DFT-r2SCAN gives ZnCa3O [Pm-3m, no. 221] a shear elastic modulus of 31 GPa and a Young's modulus of 77 GPa.
DFT-r2SCAN gives Heusler GaVFe2 a maximum on-site magnetic moment of 2.19 μB, a spontaneous magnetization of 0.00 T and a spin polarization ratio at the Fermi energy (absolute value) of 0.00 %.
DFT-r2SCAN gives Fe3Mn [P4/mmm, no. 123] a mean atomic volume of 12.1 Å3/atom.
DFT-HSE06 predicts that PaTlO3 [Pm-3m, no. 221] has a theoretical band-gap energy of 4.13 eV.
the RPA on formation and cohesion (on r2SCAN's orbitals) gives strontium thiocyanate [C2/c, no. 15] a formation energy from exact exchange plus RPA correlation (EXX+RPA) of -0.54 eV/atom and a RPA cohesive energy of 4.93 eV/atom.
DFT-r2SCAN gives SnAuNi [Pnma, no. 62] a formation energy from the elements of -0.15 eV/atom.
DFT-r2SCAN gives a (01-11)-oriented surface of NaK3P2O6F2 [P-3m1, no. 164] a surface formation energy of 0.40 J m-2.
r2SCAN+rVV10 predicts that wurtzite lithium chloride has a shear elastic modulus of 9 GPa and a Young's modulus of 24 GPa. As measured, LiCl (NaCl structure, Fm-3m) has a Young's modulus of 47.97 GPa (polycrystal, 298 K, Voigt-Reuss-Hill average of single-crystal constants, from single-crystal elastic constants). As measured, LiCl (rock salt, Fm-3m) has a shear modulus of 19.26 GPa (295 K, Hill average of measured single-crystal constants, ultrasonic pulse).